We ran r2SCAN meta-GGA on the Sn_Fe defect in epsilon-iron monosilicide (substitution level 1/16) and found that its substitutional energy is 3.7 eV.

When HfS6Sn2 (space group #12) is calculated with rev-vdW-DF2, the mean atomic volume is 23 Å^3/atom.

When Co7Ti6 (space group #166) is calculated with DFT (PBEsol), the magnetization M is 0.1 Bohr magnetons per atom.

We ran r2SCAN meta-GGA on the neutral V_Cu defect (site 3 of 5) in Cu11NiPt4 (space group #69) (32-atom supercell, referenced to the pure elements) and found that its E_form is 1.3 eV.

When BiNiO4(110) surface (space group #109) (t_film = 4.7 Å) is calculated with WC, the magnetization M is 0.2 Bohr magnetons per atom.

When the Ge_Sb defect (next to 4 Ga) in AlGa3Sb4 (space group #20) (substitution level 1/16) is calculated with PET-OMAD-S (machine-learned potential), the substitutional energy is 0.5 eV.

When the Pt_Hf defect in CdI2-type hafnium ditelluride (substitution level 1/9) is calculated with HSE12 (remark: doubtful: the average over energy may be far from the value at the Fermi level itself, and can even change the other way), the density of states within about 0.4 eV of the Fermi energy is 0.091 states/eV per atom.

When Ag6CaLa2 (space group #191) is calculated with HISS, the density of states within about 0.4 eV of the Fermi energy is 0.551 states/eV per atom.

We ran SevenNet-l3i5+D3(BJ) (machine-learned potential) on HfPt2S2Se4 (space group C2/m) and found that its ΔE_f is -0.8 eV atom⁻¹.

When the neutral v_K defect in Br6K2V (space group #225) (supercell of 36 atoms) is calculated with r2SCAN meta-GGA (remark: doubtful), the density of states within about 0.4 eV of the Fermi energy is 0.429 states/eV per atom.

We ran vdW-DF2 on cuprite cuprous oxide(311) surface (t_film = 3.8 Å) (remark: doubtful: it includes the strain energy of another functional's geometry) and found that its surface energy is 1.0 J/m^2.

We ran r2SCAN+D3(BJ) on Cl substituting for S (site 4 of 4) in TaWV2S8 (space group P-6m2) (1 in 24) (remark: doubtful: it includes the strain energy of another functional's geometry) and found that its substitutional energy is 1.2 eV.

When Al2B2GaN5(010) surface (space group #44) (t_film = 7.1 Å) is calculated with DFT-LDA (remark: doubtful: it includes the strain energy of another functional's geometry), the surface energy is 3.1 J/m^2.

When CuSn4(100) surface (space group #125) (t_film = 6.3 Å) is calculated with r2SCAN meta-GGA (remark: doubtful), the E_vac − E_F is 4.2 eV.

When BaCa3Ge2 (space group Pmc21) is calculated with HSE12+SOC, the computed E_g^dir is 0.852 eV and the directional harmonic mean hole mass ⟨1/m_h*⟩⁻¹ is 0.334 mₑ.

We ran DD-r2SCANH on HgZn5Se6 (space group R3) and found that its computed largest energy gap near the Fermi level is 2.038 eV and its computed ε(lowest unoccupied) − ε(highest occupied) is 2.038 eV.

When CoCu3Ni(11-20) surface (space group #160) (t_film = 6.2 Å) is calculated with SOGGA, the E_vac − E_F is 4.5 eV.

When Ge5Si6Sn5 (space group #1) is calculated with r2SCAN-L, the computed ε(lowest unoccupied) − ε(highest occupied) is 0.000 eV.

When the neutral V_Ru defect (8-fold site) in Ru5Si4W (space group #123) (40-atom supercell, referenced to the pure elements) is calculated with r2SCAN meta-GGA, the E_form is 2.6 eV.

We ran LDA+U on Re replacing Sn in LiNbO3-type ZnSnO₃ (substitution level 1/8) and found that its total spin magnetic moment of the cell is 2.926 Bohr magnetons and its maximum local spin moment is 2.208 Bohr magnetons.

We ran PET-MAD-S 1.6 (machine-learned potential) on the (10-10) surface of Ti2CSb (space group P63/mmc) (11.1 Å film) and found that its surface energy is 2.2 J/m^2.

When IrMgP(010) surface (space group #14) (t_film = 7.7 Å) is calculated with r2SCAN+SOC, the density of states within about 0.2 eV of the Fermi energy is 0.373 states/eV per atom.

We ran r2SCAN meta-GGA on Co3RhRu2(11-20) surface (space group #156) (t_film = 7.9 Å) (remark: doubtful) and found that its surface energy is 2.6 J/m^2.

We ran BEEF-vdW on V substituting for Bi (next to 3 S) in Bi3Te2S (space group P-3m1) (1 in 18) (remark: doubtful: it includes the strain energy of another functional's geometry) and found that its substitutional energy is 0.1 eV.

When Au4Pd3(010) surface (space group #71) (t_film = 7.9 Å) is calculated with r2SCAN meta-GGA, the E_vac − E_F is 5.2 eV.

We ran DFT-LDA on BiCuSnTe3(010) surface (space group #11) (t_film = 8.5 Å) and found that its E_vac − E_CBM is 4.1 eV.

When Bi2S4Sr3Te2 (space group #166) is calculated with HSE06+D3(BJ), the computed largest energy gap near the Fermi level is 1.582 eV and the computed ε(lowest unoccupied) − ε(highest occupied) is 1.582 eV.

We ran PET-OMAD-S (machine-learned potential) on Ba6S2Se3 (space group #5) and found that its bulk modulus K is 37 GPa.

We ran HSE06 hybrid DFT on the (010) surface of Sc3TaNb2C6 (space group C2/m) (4.8 Å film) and found that its computed band gap is 0.0 eV.

When zirconium tungstate (space group #15) is calculated with PET-MAD-S 1.6 (machine-learned potential), the G_VRH is 57.61 GPa, the Young's modulus (Voigt–Reuss–Hill average) is 149.3 GPa, the maximum zone-centre phonon frequency ω_max of the modelled cell is 973.8 cm^-1, the Poisson's ratio (Voigt–Reuss–Hill average) is 0.296, the v_L (polycrystal) is 5.351 km/s and the polycrystalline transverse sound velocity is 2.881 km/s.

We ran HSE06 hybrid DFT on a two-dimensional structure of Se10Sn2Ti2Zr and found that its E_vac − E_CBM is 5.2 eV.

We ran DFT (PBEsol) on the Te_Si defect in spinel magnesium orthosilicate (substitution level 1/8) and found that its substitutional energy is 6.7 eV.